Calculated properties

SrRu₂ [Fd3̄m] was studied in DFT-r2SCAN, where its mass density equals 8.27 g/cm3, its cohesive energy Ec equals 4.45 eV atom⁻¹ and its DOS(EF) equals 0.775 per eV per atom.
CaZnSn [P6₃mc] was studied in DFT-r2SCAN, where its mass density equals 5.26 g/cm3, its signed distance to the hull of all other phases (positive above) equals -59 meV atom⁻¹ and its DOS(EF) equals 0.08 per eV per atom.